Crystal & Space group & Functional & Remark & Electronic thermal conductivity by Wiedemann Franz at 300 K [W/(m K)] & Bulk over shear modulus & Longitudinal sound speed [km/s] & Transverse sound speed [km/s] & Mean sound speed [km/s] & Debye temperature [K] & Minimum lattice thermal conductivity [W/(m K)] \\
\hline
Y$_{4}$CuZn$_{2}$Al & R$\bar{3}$m & r2SCAN meta-GGA & metallic, and in good metals electrons carry most of the heat & 13 & 1.83 & 4.66 & 2.62 & 2.91 & 307 & 0.69 \\